Computed values

tetragonal CsScSe$_{4}$ (space group P4/nbm, #125); r²SCAN+rVV10; atomic volume 27 Å3/atom
hexagonal LaCo (space group P6$_{3}$/mmc, #194); r²SCAN; atomic volume 23 Å3/atom